Relaxed structures from a DFT study of CH2CHCH adsorbed on Al/Cu-terminated θ-CuAl2(101)

They can include metastable forms and reference structures, such as a clean host or a free molecule. Learned potentials proposed many of the starting structures, and made any amorphous part.

A slab (Al48C3Cu24H4), relaxed in rev-vdW-DF2 with the first 30 atoms held:
79
Lattice="12.0884 0 0 -3.0221 11.6434 0 0 0 22.5" pbc="T T F"
Al 3.979 2.763 6
Al 10.023 2.763 6
Al 0.957 6.644 6
Al 7.001 6.644 6
Al -2.065 10.525 6
Al 3.979 10.525 6
Cu 0 1.254 6.348
Cu 6.044 1.254 6.348
Cu 3.022 5.135 6.348
Cu 9.066 5.135 6.348
Cu 0 9.016 6.348
Cu 6.044 9.016 6.348
Al 0.957 3.626 6.696
Al 7.001 3.626 6.696
Al 3.979 7.507 6.696
Al 10.023 7.507 6.696
Al 0.957 11.388 6.696
Al 7.001 11.388 6.696
Al 2.065 1.235 7.896
Al 8.11 1.235 7.896
Al -0.957 5.116 7.896
Al 5.088 5.116 7.896
Al 2.065 8.997 7.896
Al 8.11 8.997 7.896
Cu 3.022 3.607 8.244
Cu 9.066 3.607 8.244
Cu 0 7.488 8.244
Cu 6.044 7.488 8.244
Cu 3.022 11.369 8.244
Cu 9.066 11.369 8.244
Al 5.051 2.085 8.586
Al 11.139 2.09 8.598
Al 2.024 5.947 8.607
Al 8.111 5.971 8.615
Al 5.066 9.836 8.581
Al -0.971 9.86 8.575
Al 3.984 7.445 9.727
Al 10.057 7.485 9.727
Al 6.993 11.334 9.732
Al 0.996 3.566 9.824
Al 7.005 3.554 9.754
Al 0.976 11.325 9.759
Cu 9.046 2.041 10.14
Cu 6.026 5.912 10.129
Cu 2.998 9.794 10.13
Cu 9.026 9.812 10.108
Cu 3.004 2.046 10.166
Cu 0.003 5.897 10.237
Al 0.993 0.438 10.425
Al 6.989 0.493 10.496
Al 10.07 4.336 10.546
Al 6.958 8.287 10.467
Al 3.885 4.441 10.558
Al 0.987 8.172 10.555
Al 11.072 1.872 11.617
Al 5.031 2.007 11.621
Al -1.017 9.731 11.605
Al 8.034 5.909 11.661
Al 5.031 9.772 11.656
Al 2.025 5.949 11.936
Cu 3.082 0.355 12.022
Cu 9.042 0.417 12.022
Cu 6.05 4.31 12.015
Cu 3.091 8.216 12.027
Cu 8.989 8.235 11.954
Cu 0.021 4.131 12.108
Al -1.409 6.514 12.241
Al 7.672 2.499 12.335
Al 4.764 6.469 12.305
Al 1.663 10.22 12.348
Al 7.703 10.325 12.319
Al 1.546 2.195 12.374
C 1.354 5.032 13.572
H 1.996 4.24 13.995
C -0.651 6.47 14.114
H -0.063 7.406 14.141
C 0.198 5.279 14.292
H -1.472 6.538 14.838
H -0.088 4.589 15.1

A slab (Al48C3Cu24H4), relaxed in rev-vdW-DF2 with the first 30 atoms held:
79
Lattice="12.0884 0 0 -3.0221 11.6434 0 0 0 22.5" pbc="T T F"
Al 3.979 2.763 6
Al 10.023 2.763 6
Al 0.957 6.644 6
Al 7.001 6.644 6
Al -2.065 10.525 6
Al 3.979 10.525 6
Cu 0 1.254 6.348
Cu 6.044 1.254 6.348
Cu 3.022 5.135 6.348
Cu 9.066 5.135 6.348
Cu 0 9.016 6.348
Cu 6.044 9.016 6.348
Al 0.957 3.626 6.696
Al 7.001 3.626 6.696
Al 3.979 7.507 6.696
Al 10.023 7.507 6.696
Al 0.957 11.388 6.696
Al 7.001 11.388 6.696
Al 2.065 1.235 7.896
Al 8.11 1.235 7.896
Al -0.957 5.116 7.896
Al 5.088 5.116 7.896
Al 2.065 8.997 7.896
Al 8.11 8.997 7.896
Cu 3.022 3.607 8.244
Cu 9.066 3.607 8.244
Cu 0 7.488 8.244
Cu 6.044 7.488 8.244
Cu 3.022 11.369 8.244
Cu 9.066 11.369 8.244
Al 5.096 2.098 8.588
Al 11.104 2.077 8.589
Al 8.054 5.943 8.608
Al 2.061 5.97 8.612
Al -0.976 9.84 8.581
Al 5.086 9.848 8.592
Al 10.018 7.441 9.723
Al 0.957 11.332 9.734
Al 0.953 3.559 9.751
Al 4.014 7.461 9.753
Al 7.02 11.324 9.754
Al 7.015 3.586 9.851
Cu 2.997 2.042 10.136
Cu 9.053 2.045 10.142
Cu -0.039 5.912 10.124
Cu 3.01 9.802 10.121
Cu 9.054 9.811 10.125
Cu 6.047 5.911 10.277
Al 7.074 0.437 10.457
Al 0.944 0.505 10.498
Al 3.969 4.377 10.486
Al 0.946 8.28 10.475
Al 9.894 4.437 10.602
Al 7.047 8.18 10.555
Al 5.047 1.851 11.572
Al 11.07 2.007 11.631
Al 1.974 5.908 11.643
Al -0.984 9.789 11.634
Al 5.04 9.703 11.669
Cu 3.009 0.431 12.025
Cu 9.114 0.372 12.023
Cu -0.004 4.311 12.016
Al 8.038 5.937 11.99
Cu 2.975 8.234 12.002
Cu 9.173 8.24 11.999
Cu 5.948 4.125 12.128
Al 7.684 2.366 12.346
Al 1.631 2.513 12.341
Al -1.263 6.486 12.309
Al 4.604 6.5 12.344
Al 7.721 10.246 12.334
Al 1.677 10.335 12.33
C 5.087 5.231 13.774
C 7.515 5.887 13.99
H 4.29 4.599 14.189
H 7.29 6.95 14.181
C 6.358 5.023 14.276
H 8.414 5.609 14.559
H 6.515 4.195 14.983

A slab (Al48C3Cu24H4), relaxed in rev-vdW-DF2 with the first 30 atoms held:
79
Lattice="12.0884 0 0 -3.0221 11.6434 0 0 0 22.5" pbc="T T F"
Al 3.979 2.763 6
Al 10.023 2.763 6
Al 0.957 6.644 6
Al 7.001 6.644 6
Al -2.065 10.525 6
Al 3.979 10.525 6
Cu 0 1.254 6.348
Cu 6.044 1.254 6.348
Cu 3.022 5.135 6.348
Cu 9.066 5.135 6.348
Cu 0 9.016 6.348
Cu 6.044 9.016 6.348
Al 0.957 3.626 6.696
Al 7.001 3.626 6.696
Al 3.979 7.507 6.696
Al 10.023 7.507 6.696
Al 0.957 11.388 6.696
Al 7.001 11.388 6.696
Al 2.065 1.235 7.896
Al 8.11 1.235 7.896
Al -0.957 5.116 7.896
Al 5.088 5.116 7.896
Al 2.065 8.997 7.896
Al 8.11 8.997 7.896
Cu 3.022 3.607 8.244
Cu 9.066 3.607 8.244
Cu 0 7.488 8.244
Cu 6.044 7.488 8.244
Cu 3.022 11.369 8.244
Cu 9.066 11.369 8.244
Al 5.066 2.08 8.586
Al 11.094 2.07 8.564
Al 2.018 5.953 8.582
Al 8.149 5.995 8.646
Al -0.982 9.84 8.59
Al 5.034 9.83 8.573
Al 0.974 3.532 9.69
Al 3.973 7.435 9.745
Al 0.968 11.331 9.738
Al 6.978 11.335 9.686
Al 7.004 3.568 9.751
Al 10.076 7.519 9.862
Cu 3.005 2.026 10.133
Cu 9.031 2.027 10.141
Cu 6.026 5.923 10.137
Cu 2.974 9.785 10.135
Cu -0.032 5.919 10.17
Cu 9.057 9.808 10.182
Al 1.011 0.409 10.544
Al 6.964 0.501 10.494
Al 10.041 4.294 10.476
Al 3.989 4.36 10.487
Al 6.98 8.273 10.497
Al 0.838 8.301 10.57
Al 11.085 1.893 11.62
Al 2.02 5.846 11.582
Al 4.987 9.766 11.64
Al 5.03 2.009 11.661
Al 8.015 5.857 11.659
Cu 0.05 4.175 11.915
Al -1.03 9.789 11.946
Cu 3.087 0.43 12.026
Cu 8.997 0.446 12.024
Cu 6.035 4.307 12.028
Cu 3.007 8.164 12.012
Cu 8.92 8.198 12.124
Al -1.46 6.228 12.246
Al 7.615 10.369 12.22
Al 1.679 2.456 12.342
Al 7.683 2.539 12.336
Al 4.655 6.382 12.332
Al 1.704 10.304 12.319
C -1.94 9.184 13.641
H 0.125 7.245 13.887
C -0.91 6.899 14.061
H -2.526 9.969 14.147
C -1.819 8.023 14.375
H -0.903 6.115 14.827
H 9.665 7.914 15.287

A slab (Al48C3Cu24H4), relaxed in rev-vdW-DF2 with the first 30 atoms held:
79
Lattice="12.0884 0 0 -3.0221 11.6434 0 0 0 22.5" pbc="T T F"
Al 3.979 2.763 6
Al 10.023 2.763 6
Al 0.957 6.644 6
Al 7.001 6.644 6
Al -2.065 10.525 6
Al 3.979 10.525 6
Cu 0 1.254 6.348
Cu 6.044 1.254 6.348
Cu 3.022 5.135 6.348
Cu 9.066 5.135 6.348
Cu 0 9.016 6.348
Cu 6.044 9.016 6.348
Al 0.957 3.626 6.696
Al 7.001 3.626 6.696
Al 3.979 7.507 6.696
Al 10.023 7.507 6.696
Al 0.957 11.388 6.696
Al 7.001 11.388 6.696
Al 2.065 1.235 7.896
Al 8.11 1.235 7.896
Al -0.957 5.116 7.896
Al 5.088 5.116 7.896
Al 2.065 8.997 7.896
Al 8.11 8.997 7.896
Cu 3.022 3.607 8.244
Cu 9.066 3.607 8.244
Cu 0 7.488 8.244
Cu 6.044 7.488 8.244
Cu 3.022 11.369 8.244
Cu 9.066 11.369 8.244
Al 5.075 2.087 8.589
Al 11.123 2.063 8.613
Al 2.056 5.967 8.61
Al 8.063 5.958 8.59
Al -0.987 9.838 8.59
Al 5.083 9.86 8.593
Al 3.992 7.486 9.747
Al 0.964 11.338 9.722
Al 0.953 3.558 9.775
Al 7.005 3.573 9.793
Al 10.02 7.437 9.753
Al 7.031 11.321 9.772
Cu 9.068 2.035 10.142
Cu -0.03 5.934 10.121
Cu 3.005 9.811 10.132
Cu 9.051 9.796 10.142
Cu 3.001 2.079 10.184
Cu 6.01 5.941 10.219
Al 4.021 4.432 10.417
Al 7.097 0.435 10.475
Al 0.954 0.534 10.541
Al 10.089 4.336 10.516
Al 6.998 8.25 10.541
Al 0.913 8.325 10.481
Al 5.112 1.918 11.548
Al 8.127 5.859 11.565
Al 1.969 5.97 11.612
Al 11.158 2.02 11.701
Al 5.026 9.725 11.715
Al -1.027 9.796 11.68
Cu 3.056 0.448 11.98
Cu 9.138 0.4 12.042
Cu 0.089 4.297 12.024
Cu 2.968 8.245 12.013
Cu 9.113 8.172 12.038
Cu 6.075 4.223 12.092
Al 7.78 2.471 12.342
Al -1.321 6.377 12.349
Al 1.662 10.333 12.345
Al 2.372 3.252 12.406
Al 4.607 6.529 12.363
Al 7.737 10.256 12.354
C 5.297 5.327 13.769
C 3.285 3.778 14.188
H 6.277 5.557 14.214
C 4.695 4.186 14.283
H 2.624 4.63 14.424
H 3.062 2.962 14.891
H 5.321 3.546 14.923

A slab (Al48C3Cu24H4), relaxed in rev-vdW-DF2 with the first 30 atoms held:
79
Lattice="12.0884 0 0 -3.0221 11.6434 0 0 0 22.5" pbc="T T F"
Al 3.979 2.763 6
Al 10.023 2.763 6
Al 0.957 6.644 6
Al 7.001 6.644 6
Al -2.065 10.525 6
Al 3.979 10.525 6
Cu 0 1.254 6.348
Cu 6.044 1.254 6.348
Cu 3.022 5.135 6.348
Cu 9.066 5.135 6.348
Cu 0 9.016 6.348
Cu 6.044 9.016 6.348
Al 0.957 3.626 6.696
Al 7.001 3.626 6.696
Al 3.979 7.507 6.696
Al 10.023 7.507 6.696
Al 0.957 11.388 6.696
Al 7.001 11.388 6.696
Al 2.065 1.235 7.896
Al 8.11 1.235 7.896
Al -0.957 5.116 7.896
Al 5.088 5.116 7.896
Al 2.065 8.997 7.896
Al 8.11 8.997 7.896
Cu 3.022 3.607 8.244
Cu 9.066 3.607 8.244
Cu 0 7.488 8.244
Cu 6.044 7.488 8.244
Cu 3.022 11.369 8.244
Cu 9.066 11.369 8.244
Al 8.062 5.942 8.55
Al -0.991 9.858 8.547
Al 5.06 2.081 8.582
Al 11.119 2.074 8.589
Al 2.02 5.952 8.6
Al 5.08 9.845 8.612
Al 10.037 7.417 9.651
Al 0.967 11.33 9.734
Al 7.007 3.549 9.755
Al 0.969 3.566 9.767
Al 3.971 7.439 9.753
Al 7.01 11.362 9.762
Cu 3.003 2.033 10.135
Cu 9.05 2.037 10.144
Cu 5.982 5.907 10.126
Cu -0.038 5.93 10.206
Cu 3.013 9.799 10.151
Cu 9.009 9.84 10.178
Al 0.934 0.516 10.507
Al 7.017 0.488 10.494
Al 10.106 4.294 10.494
Al 3.951 4.365 10.511
Al 0.992 8.22 10.508
Al 6.987 8.248 10.496
Al -0.94 9.807 11.434
Al 8.038 5.764 11.472
Al 5.034 1.978 11.64
Al 11.062 1.956 11.708
Al 1.996 5.861 11.695
Al 5.039 9.768 11.69
Cu 9.134 8.076 11.798
Cu 3.048 0.421 12.019
Cu 9.057 0.431 12.034
Cu 0.044 4.244 12.047
Cu 6.036 4.283 12.021
Cu 3.047 8.178 12.036
Al 1.671 2.482 12.349
Al 4.66 6.365 12.336
Al 1.655 10.266 12.326
Al 7.679 2.492 12.356
Al 7.707 10.327 12.387
Al -1.431 6.131 12.488
C -1.932 7.739 13.595
H -1.121 8.462 13.789
C 8.866 8.18 13.936
H 8.057 7.44 14.007
C 8.465 9.577 14.195
H 9.313 10.24 14.433
H 7.66 9.688 14.936
